Calculated properties

Formula & Symmetry & System & Functional & Result \\
\hline
YSbS$_{3}$ & P2$_{1}$/m, No. 11 & P$_\text{Sb}$ center, 1 of 6 replaced & hybrid DFT (HSE06) & calculated largest energy gap near the Fermi level 1.389 eV; calculated HOMO-LUMO energy gap ΔE$_{HL}$ 1.389 eV \\
hafnium niobium carbide HfNb$_{4}$C$_{3}$ & P6$_{3}$/mmc, No. 194 & - & HISS & density of states within about 0.4 eV of the Fermi energy 0.351 states/eV per atom; elastic tensor component C$_{11}$ 493.3 GPa; elastic tensor component C$_{12}$ 145.1 GPa; elastic tensor component C$_{13}$ 121.5 GPa; elastic tensor component C$_{33}$ 493.7 GPa; elastic tensor component C$_{44}$ -523.7 GPa \\